formula	space group	method	absorption of a small sphere in water (400 to 700 nm) [μm²/μm³]	absorption of a small sphere in water (700 to 1350 nm) [μm²/μm³]
nickel(III) sulfide	R$\bar{3}$c	DFT-r2SCAN	17	6.0
La$_3$CuIn$_3$Ge$_2$ (lanthanum copper indium germanide)	P$\bar{6}$2m	DFT-r2SCAN	13	4.3
Ag3Au2Ga3	Cmcm	DFT-r2SCAN	14	2.7
ThAu$_2$Si$_2$ (thorium gold silicide)	I4/mmm	DFT-r2SCAN	12	5.1
Sc$_3$Mn$_3$Al$_7$Si$_5$ (scandium manganese aluminum silicide)	P6$_3$/mmc	DFT-r2SCAN	11	3.6
Ca2PtAu3Sn4	P-4m2	DFT-r2SCAN	22	6.0
Sc$_5$Ti$_3$N$_8$ (scandium titanium nitride)	R$\bar{3}$m	DFT-r2SCAN	11	27
TaNbB (tantalum niobium boride)	Cmcm	DFT-r2SCAN	12	5.9
Ca$_4$Pd$_3$Si (calcium palladium silicide)	Pmm2	DFT-r2SCAN	27	7.4
Ba$_2$Co$_2$Ge$_2$C	P$\bar{1}$	DFT-r2SCAN	19	7.4
In-Sn compound In$_7$Sn$_2$	P$\bar{3}$1m	DFT-r2SCAN	4.0	1.2
Sr-Pd-Cu compound Sr$_2$Pd$_5$Cu$_5$	Pmmm	DFT-r2SCAN	17	4.0
Pd$_8$Bi$_4$Se (palladium bismuth selenide)	Pmm2	DFT-r2SCAN	17	4.3
ZrMoSi (zirconium molybdenum silicide)	Pmmn	DFT-r2SCAN	11	4.5
MgHfP₂	#166	DFT-r2SCAN	16	1.4
YNiSi$_3$ (yttrium nickel silicide)	I4mm	DFT-r2SCAN	11	4.3